At the r²SCAN + dilute-defect thermodynamics level, MoSi2 (molybdenum disilicide) (space group No. 139) (Mo excess of 0.2 at.%) (remark: this method missed its lab check on diffusion in compounds; uses lower magnetic states in which it wasn't relaxed; may not be converged with the cell's size) shows an apparent basal-plane diffusion activation energy at 300 °C, Mo antisite–vacancy complex mechanism, formation plus migration of 1.27 eV.